{"formula": "Tl2SnSe5", "sg": "I4/mcm", "xc": "DFT-r2SCAN", "energy of formation [eV per atom]": -0.34}
{"formula": "Fe5Ti3O12", "sg": "P1", "xc": "r2SCAN+U", "energy of formation [eV per atom]": -2.36}